Simulation summary

* α-Al2O3, Hf replacing Al (Hf_Al), lowest-energy structure taken separately for each charge: DFT-r2SCAN (remark: not checked against measurements) lowest principal elastic dipole moment at charge +1 and E_F = E_v (positive sign: defect expands the lattice) 14.7 eV, intermediate principal value of the force dipole tensor (elastic dipole, positive for dilation of the crystal) in the +1 charge state, E_F at the valence band top 14.7 eV, largest principal elastic dipole component, q = +1, Fermi level referenced to and set at the VBM (positive sign for lattice dilation) 19.3 eV
* gas-phase reaction Si(CH3)2(N(CH3)2)2 + Si(NH2)4 → Si(CH3)2(N(CH3)2)(NHSi(NH2)3) + HN(CH3)2, second reactant: a molecular model of an amino group; surface modeled: silicon nitride: ωB97X-D3(BJ) entropy change of the reaction at 298 K and 1 bar 3.0 J/(mol K), zero-point vibrational energy contribution to the heat of reaction 2.5 kJ/mol
* monoclinic HfO2, Ti at an interstitial site (Ti_i), spin magnetic moments of 0 and 1 μB in charge states 0 and -1, respectively: DFT-r2SCAN (remark: the spin is unsure; a lower electronic state was found; such energies were too low in their lab check) optical ionization energy (vertical) for electron detrapping from charge -1 1.09 eV
* bare Pt(111) vs. a-HfO2 (6.7 OH/nm²), initial uptake of tetrakis(dimethylamido)hafnium after the inhibitor 3-hexyne (100 Pa; a layer with a one-molecule gap in each cell wherever it stays), precursor partial pressure 10 Pa: transition-state theory on rev-vdW-DF2//r2SCAN+rVV10 (no better than guessing on published processes) (remark: this method missed its lab check on sticking probabilities; first steps on ideal surfaces, not a film's selectivity; one patch of a glass that a learned potential made; this approach missed its lab check on selectivity; uptake on Pt(111) is rough) log10 of the uptake rate ratio of Pt(111) to HfO2 at 150 °C -5.3, log10 of the uptake rate ratio of Pt(111) to HfO2 at 250 °C -6.2, log10 of the uptake rate ratio of Pt(111) to HfO2 at 350 °C -6.6
* bare RuAl(110), surface Al atom (bonded to 6 Ru and 4 Al, and to Cl and Si of the adsorbate; level with the adsorbate-free surface's top heavy atom) beside reacted SiCl2 (split into ClSi (on Al and Ru) and Cl (on Al and Ru)), coverage 1.00 per nm²: PBEsol ΔSCF on r2SCAN+rVV10 geometries (remark: its lab check passed, but had no case like this; other products may be lower) Al 2p3/2 CLS relative to the substrate component 0.95 eV
* pristine W(110), C atom (bonded to O and 2 C, and to W of the surface; one of 2 alike) of intact adsorbed hexafluoroacetylacetone (enol), 0.88 nm⁻² coverage: RPBE ΔSCF on r2SCAN+rVV10 geometries (remark: its lab check passed, but had no case like this) binding energy E_b of the carbon 1s level with respect to the Fermi energy after calibration to one experimental line 285.57 eV
* Mo(CO)(PH3) + CO dissociation channel of the isolated Mo(CO)2(PH3) molecule: ωB97M-V//ωB97X-D3(BJ) (remark: not checked against measurements; a ground state's spin is unsure) 0 K bond dissociation energy 2.34 eV
* InGaZnO4 in the amorphous state, O atom (bonded to 3 In and 1 Ga; 3.37 Å from the defect) at an O vacancy holding two H (charge +2; as one H on metal and a hydroxyl; the missing O was bonded to 1 In and 2 Ga; nearest metals Ga at 1.9 Å, Ga at 2.1 Å, In at 2.3 Å, Zn at 2.9 Å and Zn at 3.1 Å): DFT-r2SCAN (remark: not checked against measurements; a learned potential made the glass; includes a lasting rearrangement of the glass; without the cell's charged background, about 0.2 eV higher per unit of positive charge; with the core hole its sign may differ) O 1s BE shift (initial state only) vs. mean O BE of the defect-free film 0.59 eV, ΔE_B(O 1s, initial state) with respect to the same site in the defect-free cell -0.09 eV
* Si, Li-In pair (Li_i–In_Si), lowest-energy structure taken separately for each charge: DD-r2SCAN relaxation volume in charge state 0 16.8 Å³, rate of change of formation energy with (001) in-plane biaxial tensile strain at charge 0 -131 meV/%, dE_f/dε for uniaxial stress ∥ [110] (ε > 0 in tension, q = 0, min. over orientations) -70 meV/%, maximum ∂E_form/∂ε over orientations, uniaxial tension along [110] with lateral relaxation, charge state 0 -53 meV/%
* dissociation of adsorbed O2 into 2 adsorbed O atoms on Ir(111) at an EtCp coverage of 1.9 nm⁻², A = 1.61 nm²: r2SCAN+rVV10//rev-vdW-DF2 (remark: not checked against measurements) reaction energy for separately adsorbed reactants and products -2.55 eV
* H2O(a) + O(a) → 2 OH(a) step at the cobalt (0001) surface: harmonic transition-state theory on rev-vdW-DF2 (remark: this method missed its lab check on barriers) 300 °C reverse rate constant per site at unit coverages, log10(k/s⁻¹) 8.1
* AlAs, As-on-Al antisite defect (As_Al), lowest-energy structure taken separately for each charge: DD-r2SCAN (remark: not checked against measurements) transition level ε(2+/+) measured from the VBM 0.72 eV, pressure coefficient of ε(+2/+1) − E_V 20 meV/GPa, shift per unit pressure of the (+2/+1) trap depth measured from the conduction band edge, E_C − E_T -38 meV/GPa
* splitting of W(CH3)2* into W(CH3)* and CH3* on the tetragonal WSi2(112) surface with silicon as the outermost layer: r2SCAN+rVV10//rev-vdW-DF2 (remark: the same calculation in rev-vdW-DF2 missed its lab check; no saddle, as the path falls straight to the products) barrier along the proposed path, relative to the adsorbed reactant 0.00 eV
* the gas-phase dissociative ionization e⁻ + GeCl2(OMe) → GeCl(OMe) + Cl⁺ + 2 e⁻: PBE0-D3(BJ)//ωB97X-D3(BJ) (remark: not checked against measurements) thermochemical onset at 0 K 14.91 eV
* Mo(110) with an adlayer of Br atoms, A = 1.12 nm²: r2SCAN+rVV10//rev-vdW-DF2 mean energy of formation per adsorbate from Br2(g) at 0.9 per nm² -3.07 eV, mean energy of formation per adsorbate from Br2(g) at 1.8 per nm² -3.10 eV, mean energy of formation per adsorbate from Br2(g) at 3.6 per nm² -3.11 eV, mean energy of formation per adsorbate from Br2(g) at 5.3 per nm² -3.04 eV, mean energy of formation per adsorbate from Br2(g) at 6.2 per nm² -2.96 eV, mean energy of formation per adsorbate from Br2(g) at 7.1 per nm² -2.92 eV
* gaseous ZrCl, name: zirconium monochloride: ωB97M-V without VV10//ωB97X-D3(BJ) (remark: a ground state's spin is unsure) dipole moment 4.00 D
* α-cristobalite SiO2(101) with 4.9 single silanols per nm², O atom (in C3H9O3Si; bonded to C and O; accepting an H bond from O) of the adsorbed product of the step O-SiMe3* + O3 → O-SiMe2(CH2-OOOH)* (earlier: SiMe3(NMe2) binds at O-H and loses NMe2 as HNMe2), coverage 0.61 per nm²: PBEsol ΔSCF on r2SCAN+rVV10 geometries (remark: its lab check passed, but had no case like this; the product may have lower forms) O 1s XPS peak position on a binding-energy scale zeroed at the adsorbate-free surface's vacuum level and calibrated with one measured line 539.54 eV, O 1s CLS relative to the substrate component 1.59 eV
* Ga–P bond cleavage in Ga(OH)2(H2O)-PH2 (a cluster model of GaP) by HF in aqueous solution, 6 additional explicit water molecules, 1 M etchant, pathway in which the metal first binds the incoming group: LC-ωPBE-D3(BJ)/SMD//B3LYP-D4 (remark: this method missed its lab check; includes the metal's uptake of water; the metal may hold too few waters) free energy of the pre-reaction complex with respect to the isolated reactants at 25 °C -16.7 kJ/mol, ΔG_TS1 relative to the sum of the isolated reactants (Ga–F bond making, T = 25 °C) 10.6 kJ/mol, Gibbs energy change at 25 °C from the separated reactants to the first intermediate (bond uncleaved, metal bearing a new group other than water) -25.3 kJ/mol, Gibbs free energy change from the isolated reactants to the second transition state (involving 2 H transfers) at 25 °C 31.3 kJ/mol, free energy of intermediate 2, with the bond unbroken and a new non-aqua ligand on the metal centre, relative to the isolated reactants at 25 °C -14.2 kJ/mol, ΔG of the product complex vs. separated reactants (25 °C) -29.7 kJ/mol
* P42/nmc tetragonal ZrO2, Gd on 18.8% of cation sites, compensating O vacancies on 4.69% of O sites, no applied stress, one SQS realization with cell contents Zr26Gd6O61: DFT-r2SCAN (remark: the same calculation in r2SCAN+rVV10 missed its lab check; the polar phase is strongly distorted; a more distorted form of the stress-free polar phase is lower; the tetragonal cell has distorted in this method; nearer to cubic than to tetragonal) energy relative to the polar orthorhombic Pca2_1 phase -66.3 meV per formula unit
* alpha-AlF3 [#167], Cr at an interstitial site (Cr_i): DFT-r2SCAN (remark: a lower state may be missing) number of unpaired electrons in the +2 charge state 4, number of unpaired electrons in the +1 charge state 5, Cr local moment for q = +2 (PAW sphere) 3.48 μ_B, Cr local moment for q = +1 (PAW sphere) 4.10 μ_B
* polar o-phase (Pca21) Hf0.5Zr0.5O2 (111) layer between two grounded N-terminated VN (111) contacts, single-domain ordered-alloy slab with 6 cation planes, rock-salt-structured VN strained to match it, abrupt contacts, P = 0 for cubic fluorite: PBEsol on r2SCAN+rVV10 geometries (remark: the same calculation in HSE06 missed its lab check; the electrode is strained by up to 6.9%; an electrode reconstructed) electron Schottky barrier height with polarization pointing away from the interface 1.40 eV, electron injection barrier at the electrode to which the polarization points 1.29 eV, hole Schottky barrier height with polarization pointing away from the interface 2.61 eV, Φ_p (P pointing toward the interface) 2.72 eV
* amorphous 2:1:3 indium-gallium-zinc oxide, In atom (bonded to 6 O at 2.09 to 2.36 Å), sample 1, generated by quenching, no defect introduced: HSE06 on r2SCAN geometries (remark: such values missed their lab check, which had only other elements; a learned potential made the glass; the sign means little, as η is near 1) ¹¹⁵In NMR quadrupolar coupling parameter C_Q -185 MHz
* gaseous PtI4, name: platinum tetraiodide: ωB97M-V//ωB97X-D3(BJ) I 5p contribution to the orbital occupied by the extra electron at the optimized anion geometry 98 %, RMS radius of the excess-electron orbital in the relaxed anion 3.0 Å
* dissociation of adsorbed CH3NHCHCH2 into adsorbed CH3NHCCH2 and H on the Co/Si-terminated CoSi(100) surface: optB88-vdW//rev-vdW-DF2 (remark: not checked against measurements) reaction energy for separately adsorbed reactants and products 0.46 eV